Computed values

crystal; space group; functional; remark; result
La2MgAlTe5; Cmc21; r2SCAN+rVV10; -; "ωp 1.88 eV; root-mean-square Fermi velocity 4.11 ×10⁵ m/s; ρ0 × λ 58.8 ×10⁻¹⁶ Ω m²; minimum plasma energy ħω_p 0.54 eV; largest principal value of ωp 3.08 eV; ρλ product along the best axis 22.4 ×10⁻¹⁶ Ω m²"
AuAg7Pd4; P-1, #2; r2SCAN; -; "mean Pd Bader volume 16.7 Å^3; mean Ag Bader volume 15.9 Å^3; mean Au Bader volume 18.8 Å^3"
In3Ti2Sc4N3; C2/c, #15; r2SCAN; -; "ωp 3.46 eV; root-mean-square Fermi velocity 4.38 ×10⁵ m/s; ρ0 × λ 20.4 ×10⁻¹⁶ Ω m²; minimum plasma energy ħω_p 1.26 eV; largest principal value of ωp 4.16 eV; ρλ product along the best axis 14.6 ×10⁻¹⁶ Ω m²"
RuGe2; C2/m, #12; r2SCAN; -; "Pugh ratio (K/G) 1.51; longitudinal wave speed cL 5.76 km/s; transverse sound velocity 3.41 km/s; Debye-averaged speed of sound 3.78 km/s; ΘD 446 K; minimum lattice thermal conductivity κ_min 1.1 W m-1 K-1"
Hf2Ta4C3P3; C2/c; r2SCAN; metallic, and in good metals electrons carry most of the heat; "Pugh ratio (K/G) 1.49; longitudinal wave speed cL 6.05 km/s; transverse sound velocity 3.60 km/s; Debye-averaged speed of sound 3.99 km/s; ΘD 494 K; minimum lattice thermal conductivity κ_min 1.3 W m-1 K-1"
BiBa7Sb2O2; I4/mmm, #139; r2SCAN+rVV10; -; "NN Ba–O separation 2.67 Å; NN Ba–Sb separation 3.47 Å; NN Ba–Bi separation 3.77 Å"
Zn4SrGe3; P4/mmm, #123; r2SCAN; -; "smallest germanium–germanium separation d_min 2.51 Å; NN Zn–Ge separation 2.56 Å; NN Sr–Ge separation 3.37 Å"
In3K2CsBr6; C2/m, #12; r2SCAN+rVV10; -; "me* (DOS) 0.98 m_e; effective conduction band density of states (300 K) 2.4e+19 cm⁻³; energy of the next conduction band above the lowest one 0.67 eV; hole effective mass 1.3 m_e; hole DOS mass mdh 2.3 m_e; effective density of states at the valence band edge at room temperature 8.8e+19 cm⁻³"